Computed values

crystal & space group & system & theory & remark & result & measured \\
\hline
Pd$_3$Al & No. 127 & point defect $\mathrm{Ga_{Al}}$, 1 in 8 & DFT-r2SCAN & - & substitution energy 0.58 eV & - \\
Cs$_2$HfBr$_5$I & No. 107 & - & PET-OMat-S+D3(BJ) (machine-learned potential) & - & elastic constant C$_{44}$ 8.12 GPa; ν (Hill average) 0.284; polycrystalline longitudinal sound velocity 2.049 km/s; transverse elastic wave velocity in the polycrystal 1.125 km/s; Debye temperature (elastic) 111.8 K & - \\
Y$_8$Ge$_3$PS$_4$ & No. 166 & neutral point defect $\mathrm{Y_{i}}$, 32-atom cell & DFT-r2SCAN & - & maximum change in position of a host atom 0.465 angstrom & - \\
Y$_3$Ru$_3$Ga$_8$ & No. 12 & point defect $\mathrm{Ca_{Y}}$ (16-fold site), 1 in 6 & DFT-r2SCAN & - & unit-cell edge length a 13.16 angstrom; cell length b 9.696 angstrom; lattice parameter c 4.188 angstrom; ⟨d$_{NN}$⟩ (dopant site, 16-fold coordination) 3.262 angstrom; per-atom volume change ΔV/V$_0$ 0.611 % & - \\
Ba$_2$AuCu & No. 160 & (11$\bar{2}$0) facet, 11.4 Å film & DFT-HSE06 & - & DOS within ~0.2 eV of E$_F$ 0.514 states/eV per atom & - \\
BiSb$_2$Te$_4$ & No. 166 & sheet, 1 layer & HSE06+D3(BJ) & doubtful & DOS within ~0.2 eV of E$_F$ 0.492 states/eV per atom & - \\
PbRuTeO6 & P312 & (11-20) surface, 10.5 Å film & DFT-HSE06 & - & net spin moment 0.11 Bohr magnetons per atom & - \\
AuSn & No. 123 & (110) facet, 4.9 Å film & WC & doubtful & DOS within ~0.2 eV of E$_F$ 0.547 states/eV per atom & - \\
HfPd$_2$Te$_6$ & No. 164 & point defect $\mathrm{Mo_{Pd}}$, 1 in 8 & TM & - & DOS within ~0.4 eV of E$_F$ 0.464 states/eV per atom & - \\
La$_3$AgSiSe$_7$ & No. 173 & point defect $\mathrm{Sb_{Se}}$ (site 1 of 3), 1 in 28 & r²SCAN+D3(BJ)-ATM & doubtful: it includes the strain energy of another functional's geometry & substitution energy 2.99 eV & - \\
ordered ScTe$_{0.375}$Se$_{0.625}$ & No. 44 & - & PET-MAD-S 1.6 (machine-learned potential) & - & mean atomic volume 22.3 Å³ per atom & - \\
USb & No. 225 & - & DFT (LDA) & - & DOS within ~0.2 eV of E$_F$ 4.047 states/eV per atom; average band velocity magnitude at E$_F$ 0.881 10⁵ m/s; spin polarisation near the Fermi level 83.86 %; maximum atom-resolved spin moment 2.145 Bohr magnetons & ordered moment 2.82 μB (NaCl type, for U, extrapolated to 0 K, neutron diffraction) \\
γ-Nb$_5$Si$_3$ & - & point defect $\mathrm{Na_{Nb}}$ (8-fold site), 1 in 20 & SCAN+rVV10 & doubtful: it includes the strain energy of another functional's geometry & substitution energy 3.05 eV & - \\
ScZrNi$_4$Ga$_2$ & No. 38 & - & DFT-HSE06 & - & mean atomic volume 14.4 Å³ per atom & - \\
Y$_2$GaSi$_2$ & No. 71 & (100) facet, 8.0 Å film & HISS & doubtful: it includes the strain energy of another functional's geometry & specific surface energy 1.40 J m⁻² & - \\
beta-Ga$_2$Se$_3$ & - & point defect $\mathrm{Ir_{Ga}}$ (site 1 of 2), 1 in 12 & DFT-HSE06 & - & substitution energy 3.11 eV & - \\
Rh$_2$Ni$_3$ & No. 166 & - & DFT-HSE06 & - & DOS within ~0.2 eV of E$_F$ 0.503 states/eV per atom; spin polarisation near the Fermi level -43.24 %; maximum atom-resolved spin moment 1.232 Bohr magnetons & - \\
Mg$_3$Sc$_4$Rh & No. 123 & neutral point defect $\mathrm{v_{Sc}}$ (13-fold site), 32-atom cell, from the pure elements & MS0 & doubtful: it includes the strain energy of another functional's geometry & defect formation energy 2.00 eV & - \\
Sr$_2$ZnSi$_2$O$_7$ & No. 113 & point defect $\mathrm{In_{Zn}}$, 1 in 4 & DFT-PBEsol & - & substitution energy 2.24 eV & - \\
Nb$_2$WTiO$_8$ & No. 65 & (010) facet, 10.3 Å film & DFT-r2SCAN & - & E$_{vac}$ − E$_F$ 4.05 eV & - \\
FeCo$_3$N$_4$ & No. 215 & - & DFT-r2SCAN & doubtful: the cell and its end members may not have kept one structure & CoN–FeN mixing energy (F$\bar{4}$3m endmembers as reference) -12.81 meV per atom & - \\
Hg$_2$SiTe$_4$ & No. 121 & (101) facet, 5.6 Å film & DFT-PBEsol & - & electron affinity χ 3.79 eV & - \\
Pd$_3$Sb$_2$ & No. 72 & (010) facet, 16.3 Å film & DFT-r2SCAN & - & DOS within ~0.2 eV of E$_F$ 0.391 states/eV per atom & - \\
Mo2GaC MAX phase & P63/mmc & Co substituting for Ga, 1 in 8 & DFT-r2SCAN & - & unit-cell edge length a 3.038 angstrom; lattice parameter c 13.16 angstrom; ⟨d$_{NN}$⟩ (dopant site, 12-fold coordination) 2.887 angstrom; per-atom volume change ΔV/V$_0$ -0.664 % & - \\